Computed values

crystal  space group  case  functional  substitution energy [eV]
Al3B2P5  R3m  Pb substituting for Al (site 2 of 3), 1 in 9  r²SCAN  3.5